DFT results

BeCd₇PbSi₇As₁₂P₄ (space group P1) by B3LYP => volume 24.2 Å³/atom